Computed values

r²SCAN+rVV10 with HSE06 band edges run on 2H-molybdenum(IV) telluride, point defect Be_{Mo}, in the growth that favours it most, with chemical potentials relative to the elements of -0.92 eV for Be and -0.92 eV for Mo (remark: the defect may not keep this charge in a larger cell; an unsure finite-size correction; not checked against measurements) finished: defect formation energy of the -4 charge state for EF at the valence band edge = 7.34 eV
PBEsol on HSE06 geometries run on monoclinic ZrO2 in P21/c, F on O's site next to Mg on Zr's site, charge 0, spin 1/2, on the O site with 3 Zr at a mean 2.09 Å, about C1 symmetry, nucleus: F with 1 Mg at 2.06 Å and 2 Zr at 2.16 to 2.26 Å, part of the defect, 2.74 Å from the atom with the most spin (remark: this charge is never the stable one) finished: integrated spin magnetization in the atom's Voronoi volume = 0.002 electrons
HSE06 ΔSCF on r²SCAN+rVV10 geometries run on bare m-HfO2(-111) surface, C atom (bonded to N and 2 C; one of 2 alike) of intact adsorbed benzotriazole, coverage 0.76 per nm² (remark: its lab check passed, but had no case like this; at best metastable, as a reacted form is lower) finished: EB(C 1s) (adsorbate-free surface E_vac = 0, calibrated to one experimental line) = 292.06 eV
r²SCAN+rVV10 run on amorphous Al2O3 with 7.2 OH per nm², band of the O-H stretch of hydrogen-bonded OH bonded to two Al (the lower in wavenumber of 2 such; one mode per cell) at the reacting site after the step O-H* + HfCl4 → O-HfCl3* + HCl, 1.1 nm² cell (remark: such values missed their lab check in r2SCAN+rVV10; one small patch, and a learned potential made the glass; other bonds also changed, which the equation doesn't show; the product may have lower forms) finished: harmonic frequency = 2997 cm-1, harmonic wavenumber after deuteration (H → D) = 2185 cm-1
r²SCAN run on Al3Sc in Pm-3m, L12 structure, in tension along [211], other stresses relaxed finished: transverse strain ε_[01-1] under an applied tensile strain of 1% = -0.1 %, transverse strain ε_[01-1] under an applied tensile strain of 2.5% = -0.4 %, transverse strain ε_[01-1] under an applied tensile strain of 5% = -0.6 %, transverse strain ε_[01-1] under an applied tensile strain of 7.5% = -0.9 %, transverse strain ε_[01-1] under an applied tensile strain of 10% = -1.2 %, transverse strain ε_[01-1] under an applied tensile strain of 12.5% = -1.4 %
RPBE run on Pt_3 supported on the 0.5 ML (2×1) phase of O chemisorbed in the threefold hollows of W(110), lowest form found, unreacted with the surface (remark: the same calculation in r2SCAN+rVV10 missed its lab check; rests on an intact structure that is metastable against reacting with the surface) finished: cluster binding energy per atom vs. separated adatoms on the surface (positive = bound) = 0.12 eV, E_(N−1) + E1 − EN (adsorbed clusters and isolated adatom) = 0.30 eV, per-atom energy with the bulk metal as zero = 0.00 eV, E_bind per atom, free-atom reference (positive = stable) = 4.83 eV
PBE0-D3(BJ)/SMD//B3LYP-D4 run on the aqueous cleavage of the Si-O bond of SiF3-OGe(OH)3 (a cluster model of SiGe's oxide) by water (helped by H3PO4), 3 further explicit waters, etchant at 1 mol/L, associative path (remark: this method missed its lab check) finished: Gibbs energy change from the separated reactants to the fifth intermediate (adduct) at 25 °C = 24.5 kJ mol⁻¹
HSE run on an adatom of W on free-standing monolayer WSe2 (2H) under 2% biaxial compression (remark: the same atoms are lower as another defect; not checked against measurements) finished: binding energy of the free neutral atom to the sheet (positive if bound) = 0.55 eV